Simulation summary

When Cd2PbSTe2 [P3m1, #156] is calculated with r2SCAN, the volume is 33.9 Å³ per atom.
When delafossite copper aluminum dioxide [R-3m, #166] ((10-10)-plane biaxial strain: +2%) is calculated with PBEsol, the energy relative to the unstrained cell is 11.00 meV/atom and the mean in-plane stress, positive in tension is 8.845 GPa.
We ran rVV10 on tetradymite (Bi2Te2S) [R-3m] (+2.25% shear strain between [1-100] and [0001]) (remark: without LO-TO splitting) and found that its highest zone-center phonon is 184 cm⁻¹.
When GaRbGeBr6 [P312, #149] is calculated with SCAN+rVV10, the calculated band gap is 2.25 eV.